DFT results

Calculations on the band of the Si-O stretch of OH bonded to Hf and Si (one mode per cell) at the reacting site before the step O-HfI3* + H → O-HfI2* + HI (earlier: HfI4 binds at O-H and loses I as HI) on hydroxylated α-cristobalite SiO$_2$(101) (single silanols, 4.9 OH/nm²) (1.6 nm² cell) with r2SCAN+rVV10 (remark: not checked against measurements; less sure, as it couples to atoms that were held) yield an I$_{IR}$ per cell (E ⊥ surface) of 45 km/mol.
Calculations on the band of the bend of SiH bonded to three Si (10 modes per cell) at the reacting site before the step Si-H* + Hf(MeCp)2Me(OMe) → Si-Hf(MeCp)2(OMe)* + CH4 on Si(100)-(2×1), with one H on each dimer atom (1.2 nm² cell) with r2SCAN+rVV10 (remark: not checked against measurements) yield an I$_{IR}$ per cell (E ⊥ surface) of 1.1 km/mol.
Calculations on the band of the antisymmetric N-H stretch of NH2 bonded to Hf (the higher in wavenumber of 2 such; one mode per cell) at the reacting site after the step N-HfCl2(NH2)* + NH3 → N-HfCl(NH2)2* + HCl (earlier: HfCl4 binds at N-H and loses Cl as HCl, then NH3 replaces the grafted group's Cl with NH2, releasing HCl) on β-Si$_3$N$_4$(0001) with 6.0 NH$_2$/nm² and 6.0 NH/nm² (1.5 nm² cell) with GGA-PBEsol (remark: not checked against measurements; the product may have lower forms; rough, from few k-points) yield an infrared intensity per cell, sum of the two in-plane polarizations of 1.0 km/mol.